Task: estimate the PET-OMAD-S (machine-learned potential) result for MgCd3O4 (P-4m2).
Answer: Tr(κ_L)/3 at 300 K 10.28 W/m-K, phonon thermal conductivity perpendicular to the c-axis at 300 K 12.24 W/m-K, c-axis lattice thermal conductivity at 300 K 6.359 W/m-K and average lattice thermal conductivity of the isotopically pure crystal at 300 K 10.63 W/m-K

Q: What does PET-OMat-S (machine-learned potential) give for In₄P₃As (R3m, no. 160)?
A: The Tr(κ_L)/3 at 300 K is 28.32 W/m-K, the phonon thermal conductivity perpendicular to the c-axis at 300 K is 29.56 W/m-K, the c-axis lattice thermal conductivity at 300 K is 25.85 W/m-K and the average lattice thermal conductivity of the isotopically pure crystal at 300 K is 28.42 W/m-K.